DFT results

Formula; Space group; Case; experimental value; Theory; Theoretical VBM–CBM gap [eV]
zinc molybdenum oxide (ZnMoO₄); P2/c, #13; -; band gap 3.22 eV (wolframite); revTPSS; 2.43
vanadium gallium carbide (V₃GaC); Cmcm, #63; (110)-oriented surface, 8.5-Å-thick slab; -; HSE12; 0.00
Fe5Co3PtNi; P4mm; (110) surface, 7.7 Å film; -; HSEsol; 0.00
ordered CoGa₀.₈Al₀.₂; P4/mmm, #123; -; -; HSEsol; 0.00
(101̄0) wurtzite cadmium monoxide surface; P6₃mc, #186; 12.6-Å-thick slab; bulk CdO (Fm-3m): optical gap 2.5 eV (direct); HISS; 1.94
SrPbSSe; R3m; -; -; HSE06 hybrid DFT; 2.30
NaLiMgCoF₆; R3, #146; -; -; HSE06 hybrid DFT; 5.23
(010) ordered Si₀.₅Ge₀.₅O₂ surface; Cmmm, #65; 9.2-Å-thick slab; -; HSE06@PBE; 3.89
tantalum aluminum germanide (Ta₄AlGe); I422, #97; -; -; HSE06 hybrid DFT; 0.00
magnesium zirconium trioxide (MgZrO₃); R3̄, #148; (112̄0)-oriented surface, 8.0-Å-thick slab; -; HISS; 5.74
AgHg2AlSe4; I-42m; (100) surface, 9.0 Å film; -; PBEsol+D3; 1.09
(110) intermetallic Pd₅Ni surface; P4/mmm, #123; 3.8-Å-thick slab; -; HSE06 hybrid DFT; 0.00
(110) intermetallic ZrAgAl surface; I4mm, #107; 10.7-Å-thick slab; -; r2SCAN+SOC; 0.00
ordered GaP₀.₂₅Sb₀.₇₅; P4̄3m, #215; -; -; HSE06 hybrid DFT; 0.56
VMoPd; P4/nmm; -; -; r2SCAN-L; 0.00
MgZnTe2; Pna21; (100) surface, 11.4 Å film; -; DFT-LDA; 1.93